Computed values

Ni4La6N6SbP3 in Amm2, orthorhombic by r2SCAN+rVV10 (remark: doubtful: it includes the strain energy of another functional's geometry) => mixing enthalpy with respect to I4/mmm La3Ni2N3P2 and I4/mmm La3Ni2N3Sb2 12.44 meV atom⁻¹